Computed values

Within HSE06 on r²SCAN geometries, one additional Na atom in a low-density amorphous SiO$_{2}$ network (net charge +1, mean of the cells) (remark: not checked against measurements; the glass is a bond-switching model) is found to have a barrier to migrate 10 Å from its lowest site of 0.41 eV.